* amorphous 1:3:2 indium-gallium-zinc oxide, O atom (of a hydroxyl; neighbours Zn at 2.04 Å (which has 4 O), In at 2.13 Å (5 O), Zn at 2.36 Å (5 O); H at 0.971 Å; 0.97 Å from the defect) at interstitial H (charge +1; as a hydroxyl; nearest metals Zn at 2.4 Å, Zn at 2.5 Å, In at 2.6 Å, Zn at 2.7 Å and Zn at 3.0 Å): r2SCAN meta-GGA (remark: such values missed their lab check; a learned potential made the glass) ¹⁷O C_Q -5.97 MHz, electric-field-gradient (EFG) asymmetry η 0.77
* amorphous InGaZnO₄ quenched at 3 K/ps, O atom (bonded to 2 In and 1 Ga; 2.89 Å from the defect) at an O vacancy holding two H (charge +2; as one H on metal and a hydroxyl; the missing O was bonded to 2 In and 1 Zn; nearest metals In at 2.1 Å, Zn at 2.1 Å, In at 2.2 Å, Ga at 2.9 Å and Zn at 3.4 Å): LAK on r2SCAN geometries (remark: such values missed their lab check; a learned potential made the glass) ¹⁷O C_Q 4.51 MHz